Computed values

HSE06 predicts that Sc2Rh3Ge (R-3m) (remark: doubtful: it includes the strain energy of another functional's geometry) has a formation energy per atom of -1.07 eV per atom.
optB88-vdW predicts that CdGePBi (I2$_{1}$2$_{1}$2$_{1}$) has a formation energy per atom of 0.09 eV per atom.